First-principles data

titanium disilicide (TiSi2) (Cmcm, No. 63), P at an interstitial site (P_{i}) by DFT-PBEsol (remark: not checked against measurements; a host atom left its site as it relaxed) => defect formation energy relative to the lowest-energy P site at the Ti-rich limit where a native defect becomes spontaneous 5.79 eV, defect formation energy relative to the lowest-energy P site at the Si-rich limit where a native defect becomes spontaneous 4.53 eV, defect formation energy relative to the lowest-energy P site, with chemical potentials halfway between their extremes 5.16 eV
zirconium disilicide (ZrSi2) (Cmcm, No. 63), P substituting for Si (P_{Si}), 4c Si position, closest atom Si at 2.39 Å by DFT (r2SCAN) (remark: not checked against measurements) => defect formation energy relative to the lowest-energy P site at the Zr-rich limit where a native defect becomes spontaneous 0.00 eV, defect formation energy relative to the lowest-energy P site at the Si-rich limit where a native defect becomes spontaneous 0.00 eV, defect formation energy relative to the lowest-energy P site, with chemical potentials halfway between their extremes 0.00 eV